Calculated properties

Crystal  Case  Functional  Remark  Result
benzene adsorbed on hydroxylated monoclinic HfO2(-111), with 2.3 terminal OH and 2.3 bridging OH per nm²  molecular adsorption, coverage 0.76 nm⁻²  r²SCAN+rVV10  not checked against measurements  adsorption energy E_ads (negative = exothermic) -0.72 eV
Si₂H₆ on F-terminated monoclinic ZrO₂(-111), 18.0 F per nm²  molecular adsorption, coverage 0.75 nm⁻²  ωB97M-V//r²SCAN+rVV10  not checked against measurements; the surface is metastable, as it has a lower form  adsorption energy E_ads (negative = exothermic) -0.47 eV
H₂O adsorbed on Rh(111) already carrying 6.0 Cl adatoms per square nanometre  1.01 nm² surface supercell  rev-vdW-DF2  this method missed its lab check on clean surfaces  E_ads (negative if bound) -0.66 eV; change in E_ads with respect to the pristine surface (positive = less strongly bound) -0.16 eV
GaI₃ on the (101) face of low-cristobalite SiO₂ bearing 4.9 single silanol groups per nm²  molecular adsorption, coverage 0.61 nm⁻²  r²SCAN+rVV10  this method missed its lab check; counts from the monomer, though the vapour can be largely dimers  adsorption energy E_ads (negative = exothermic) -1.16 eV